Calculated properties

Compound; Space group; Theory; Average Ru Bader charge [e]; Average Ir Bader charge [e]; Average P Bader charge [e]
Ir1 P1 Ru1; F-43m, no. 216; r2SCAN; 0.19; -0.28; 0.09